Calculated properties

Tl2BaS2 (No. 164)
functional: DFT-r2SCAN
energy of formation: -1.22 eV/atom

SrNi4Ga (No. 187)
functional: DFT-PBEsol
energy of formation: -0.22 eV/atom